{"compound": "Ag1 Br3 Ra1", "space_group": "C2/m", "method": "r²SCAN+rVV10", "mh* along b [m0]": 0.67, "hole effective mass along a direction 10° from [10−1] [m0]": 2.0, "effective mass of holes at 30° to the ab-plane normal [m0]": 3.8}
{"compound": "Cu3 Ni3 Ti2", "space_group": "R32", "method": "DFT (r2SCAN)", "K0 [GPa]": 179}
{"compound": "Br6 Ca1 Cu2 K2", "space_group": "C2/m", "method": "r²SCAN+rVV10", "Ca NQCC (absolute value) [MHz]": 0.799, "highest zero-field quadrupole resonance frequency of the Ca nuclei [MHz]": 0.155, "Vzz(Cu) [×10²¹ V/m²]": 10.1, "quadrupole asymmetry parameter for copper": 0.04, "Cu NQCC (absolute value) [MHz]": 54.0, "highest zero-field quadrupole resonance frequency of the Cu nuclei [MHz]": 27.0}
{"compound": "As1 U2", "space_group": "P21/m", "method": "DFT (r2SCAN)", "g(EF) [per eV per atom]": 1.04}
{"compound": "BaAu4SnSb2", "space_group": "P4/mmm", "method": "r²SCAN+rVV10", "λ_dip (reflectance) [nm]": 720, "reflectivity at the dip [%]": 57}
{"compound": "Mg3 P4 Rh7", "space_group": "C2/m", "method": "DFT (r2SCAN)", "elastic tensor component C11 [GPa]": 246, "elastic tensor component C12 [GPa]": 138, "elastic tensor component C13 [GPa]": 161, "elastic tensor component C22 [GPa]": 253, "elastic tensor component C23 [GPa]": 130, "elastic tensor component C33 [GPa]": 224}
{"compound": "Ba3 F8", "space_group": "Cm", "method": "DFT (r2SCAN)", "electron DOS effective mass [m0]": 15, "effective DOS Nc (T = 300 K) [per cm³]": 1.4e+21, "ΔE to next CB (same spin) [eV]": 0.00, "hole effective mass [m0]": 11, "hole density-of-states effective mass [m0]": 10, "effective density of states for holes at T = 300 K [per cm³]": 8.1e+20}
{"compound": "Lu1 P3 Zn3", "space_group": "P63/mmc", "method": "DFT (r2SCAN)", "valence-band hole effective mass within the ab plane [m0]": 0.35, "mh* (∥ c) [m0]": 0.78}
{"compound": "Ag1 Cu3", "space_group": "P4/nmm", "method": "DFT (r2SCAN)", "interband contribution to ε2 at 0.5 eV": 38, "interband contribution to ε2 at 0.75 eV": 8.3, "interband contribution to ε2 at 1 eV": 3.0, "interband contribution to ε2 at 1.25 eV": 1.4, "interband contribution to ε2 at 1.5 eV": 0.87, "interband contribution to ε2 at 2 eV": 5.6}
{"compound": "Ga1 Mn1 Rh1 Ru1", "space_group": "F-43m", "method": "DFT (r2SCAN)", "modulus of elasticity in shear [GPa]": 113, "Young's modulus E [GPa]": 288, "Poisson's ratio σ": 0.27, "D_calc [g/cm³]": 10.1, "modulus of hydrostatic compression [GPa]": 211, "universal anisotropy": 0.35}
{"compound": "Rb3KTl2I6", "space_group": "C2/m", "method": "r²SCAN+SOC", "spin-splitting energy ΔE (VB) [meV]": 0.00, "valence-band spin-splitting constant [eV Å]": 0.00, "spin-orbit-induced spin splitting in the conduction band [meV]": 0.00, "spin-splitting coefficient α for conduction electrons [eV Å]": 0.00}
{"compound": "RbMgMoCl6", "space_group": "P312", "method": "r²SCAN+U+rVV10", "effective density of states for holes at T = 300 K [per cm³]": 4.2e+20, "energy offset ΔE to the next same-spin valence band [eV]": 0.01, "ΔE to VB top of opposite spin [eV]": 1.01}
{"compound": "Co2 Cu1 F6", "space_group": "P42/mnm", "method": "r²SCAN+U", "maximum spin moment within an atomic sphere [μB]": 2.61, "average spin splitting within 1 eV below the valence band maximum [eV]": 0.044, "avg. spin splitting (CBM to CBM + 1 eV) [eV]": 0.077, "total energy of the lowest non-AM ordering minus that of the lowest AM ordering [meV per magnetic atom]": 4.4}
{"compound": "La1 Pd3 Si1", "space_group": "Imma", "method": "DFT (r2SCAN)", "interband contribution to ε2 at 3 eV": 11, "interband contribution to ε2 at 5 eV": 5.9}
{"compound": "Hf1 Ni9 Y2", "space_group": "R-3m", "method": "DFT (r2SCAN)", "magnetic moment per atom [μ_B/atom]": 0.14}
{"compound": "Ba1 Bi1 Br6 Rb1", "space_group": "P-31c", "method": "r²SCAN+rVV10", "Bi 6p PDOS per atom integrated over occupied states": 2.0, "Br 4p PDOS per atom integrated over occupied states": 5.6, "DOS-weighted average of E − E_VBM over occupied Br 4p states [eV]": -1.02}